Computed values

When FeGeMg (space group P4/nmm, No. 129) is calculated with r2SCAN, the average QTAIM charge of Mg is 1.59 e, the average QTAIM charge of Fe is 0.00 e and the average QTAIM charge of Ge is -1.60 e.
When FeZr (space group Cmcm, No. 63) is calculated with r2SCAN, the average QTAIM charge of Zr is 1.23 e and the average QTAIM charge of Fe is -1.23 e.
We ran r2SCAN on P₂RhSe₃Y₆ (space group C2/m, No. 12) and found that its average QTAIM charge of Y is 1.77 e, its average QTAIM charge of Rh is -2.13 e, its average QTAIM charge of P is -2.02 e and its average QTAIM charge of Se is -1.50 e.
When BiLaPd (space group P6₃mc, No. 186) is calculated with r2SCAN+rVV10, the average QTAIM charge of La is 1.53 e, the average QTAIM charge of Pd is -0.83 e and the average QTAIM charge of Bi is -0.70 e.
We ran r2SCAN on cesium tetramolybdate (Cs₂Mo₄O₁₃) (space group P-1, No. 2) and found that its average QTAIM charge of Cs is 0.93 e, its average QTAIM charge of Mo is 2.77 e and its average QTAIM charge of O is -0.99 e.
When pyrochlore Lu₂O₇Ru₂ is calculated with r2SCAN, the average QTAIM charge of Lu is 2.25 e, the average QTAIM charge of Ru is 1.90 e and the average QTAIM charge of O is -1.19 e.
We ran r2SCAN on CaPd₆Sn₆ (space group Immm, No. 71) and found that its average QTAIM charge of Ca is 1.36 e, its average QTAIM charge of Pd is -0.52 e and its average QTAIM charge of Sn is 0.30 e.
When InMg₂Pd₅Si₂ (space group P4/mbm, No. 127) is calculated with r2SCAN, the average QTAIM charge of Mg is 1.63 e, the average QTAIM charge of Pd is -0.94 e, the average QTAIM charge of In is 0.52 e and the average QTAIM charge of Si is 0.45 e.